{"formula": "gas-phase reaction between NbBr₅ and SiF₂ yielding the insertion product Nb(SiBrF₂)Br₄", "xc": "ωB97X-D3(BJ)", "d(Nb–Br) of the broken bond in the product [Å]": 3.14, "Mayer bond order (MBO) of the cleaved Nb–Br bond in the product": 0.30, "new Nb–Si bond length in the product [Å]": 2.54, "product Mayer bond order for the newly created Nb–Si bond": 0.94, "new Si–Br bond length in the product [Å]": 2.23, "product Mayer bond order for the newly created Si–Br bond": 1.05}
{"formula": "the transition state of the gas-phase protolysis NbBr5 + N2H4 → Nb(NH2NH)Br4 + HBr", "case": "singlet path, step 1 of 2", "xc": "ωB97X-D3(BJ)", "d(Nb–Br) for the bond broken by the reaction [Å]": 3.72, "Mayer bond order of the Nb–Br bond broken in the reaction": 0.17, "d(H–N) for the bond broken by the reaction [Å]": 1.05, "Mayer bond order of the H–N bond broken in the reaction": 0.81, "Nb-N internuclear distance for the bond formed in going from reactants to products [Å]": 2.18, "Nb-N MBO (bond formed on reaction)": 1.22}